We ran HSE06 on a H interstitial defect (Hᵢ) in rutile titanium(IV) oxide (total magnetic moment 0 μB for q = +1 and 1 μB for q = 0) (remark: depends on the cell's size; the host also self-traps holes; such barriers missed their lab check, and real ones can be far lower) and found that its classical hole capture barrier at charge 0 from the configuration coordinate diagram is 1.67 eV. When a N–Ca defect pair (N_O–Ca_La) in rhombohedral lanthanum aluminium oxide (lowest-energy configuration for each charge state) is calculated with r²SCAN (remark: rough, as the host's stress is far from linear; the supercell may bias an open shell's anisotropy; depends on the cell's size; not checked against measurements), the lowest eigenvalue of the elastic dipole tensor in charge state +3, with the Fermi level at the VBM (positive for lattice expansion) is 2.9 eV, the P2 (principal elastic dipole components ordered P1 ≤ P2 ≤ P3, positive = expansive), q = +3, EF = E_VBM is 9.1 eV and the maximum principal elastic dipole, charge +3, EF − E_VBM = 0 (positive for expansion) is 23.4 eV. When the band of the bend of OH bonded to two Hf (the highest in wavenumber of 4 such; one mode per cell) at the reacting site after the step O-H* + SiCl4 → O-SiCl3* + HCl on OH-covered monoclinic HfO₂(-111) (2.3 terminal OH nm⁻², 2.3 bridging OH nm⁻²) (1.3 nm² per periodic cell) is calculated with r²SCAN+rVV10 (remark: not checked against measurements; the product may have lower forms), the per-cell infrared absorption intensity for light polarized normal to the surface is 2.9 km/mol. When a neutral S atom on P's site in InP(110) surface without adsorbates (in-plane supercell area 1.47 nm²) is calculated with r²SCAN+rVV10, the mean S–host bond length with S in the top atomic layer is 2.57 Å, the mean S–host bond length with S one atomic layer below the topmost layer is 2.63 Å, the mean S–host bond distance with S in the 3rd atomic layer is 2.66 Å, the mean S-host bond length, fourth atomic layer is 2.64 Å and the mean distance from sulfur in the sixth atomic layer to its bonded host neighbours is 2.62 Å. When a surface Zn atom (bonded to 5 O, and to Cl of the adsorbate; 1.0 Å below the adsorbate-free surface's top heavy atom) beside intact adsorbed BCl3 on hydroxylated wurtzite ZnO(0001), with 5.6 bridging OH per nm² (coverage 0.92 per nm²) is calculated with PBEsol ΔSCF on r²SCAN+rVV10 geometries (remark: its lab check passed, but had no case like this; the slab has an unscreened polarization field; the slab's own field lowers the top's lines by roughly 0.2 eV against the substrate's; at best metastable, as a reacted form is lower; a bond of the surface opens), the Zn 2p3/2 core-level shift with respect to the substrate line is -0.10 eV. We ran RPBE on rescaled r²SCAN geometries on a freestanding (111) thin film (t = 2.84 nm) of Al2 Sc1 in Fd-3m (25-atomic-layer slab, Al-terminated on both sides, unrelaxed spacing of 1.64 Å to the subsurface Sc layer) (remark: this method missed its lab check on elements' work functions) and found that its workfunction ϕ is 4.23 eV. When a Ti-for-Ga substitution (Ti_Ga) in β-gallium sesquioxide (charge 0, spin 1/2, on the Ga site with 6 O at a mean 2.00 Å, about Cs symmetry, nucleus: O with 2 Ga at 1.84 Å and 1 Ti at 1.96 Å, 1.96 Å from the atom with the most spin) is calculated with r²SCAN on HSE06 geometries, the eQV_zz/h at the ¹⁷O nucleus is 4.93 MHz and the Voronoi spin population of the atom is -0.007 electrons. When cyclo[CH₂CHCHCH₂CHCHCHCH]* → cyclo[CH₂CHCHCHCHCHCHCH]* + H* on Rh(100) is calculated with harmonic transition-state theory on RPBE//rev-vdW-DF2, the lg(k_fwd/s⁻¹) at 200 °C is 7.1, the lg(k_fwd/s⁻¹) at 300 °C is 8.1, the lg(k_fwd/s⁻¹) at 400 °C is 8.8, the 300 °C reverse rate constant per site at unit coverages, log10(k/s⁻¹) is 3.1 and the log10 of the reactive sticking coefficient at 300 °C is 0.0.